First-principles data

formula  symmetry  system  theory  workfunction [eV]
(001)-oriented AlW<sub>2</sub> surface  Fmmm  6.5 Å slab  BLYP  4.85